H/Mo(110) at a coverage of 1.2 atoms/nm², recoil ejection of H from the surface, hydrogen at the very top of the slab, attached through 3 H–Mo bonds, recoiling perpendicularly outward, 0 K, 0.84 nm² cell by r2SCAN molecular dynamics (remark: not checked against measurements) → estimated outward kinetic energy of the ejected H atom after a recoil of 3.258 eV 0.08 eV, estimated outward kinetic energy of the ejected H atom after a recoil of 4.71 eV 1.55 eV